| Formula | Symmetry | Case | Method | Work function [eV] |
|---|---|---|---|---|
| W5Ag | - | (010)-oriented slab, parent-cubic {100} orientation, with a thickness of about 14 Å | LDA | 4.10 |
| (001) VMo2 surface | I4/mmm | t_film = 9.2 Å | HISS | 4.02 |
| (110) Mg3Sc4Ru surface | P4/mmm | t_film = 6.8 Å | HSE06 | 3.42 |
| (110) α-TiPt surface | - | t_film = 8.2 Å | r2SCAN | 4.30 |
| (100) Au3AgIn5 surface | I-4m2 | t_film = 9.2 Å | vdW-DF3-opt2 | 4.43 |
| (11-20) Ta2C surface | P-31m | t_film = 10.7 Å | PBEsol | 3.67 |
| (101) Ti2Cr surface | I4/mmm | t_film = 11.6 Å | HSE06 | 3.50 |
| (001) Hf6CuZn5 surface | Immm | t_film = 6.9 Å | HSE06 | 4.46 |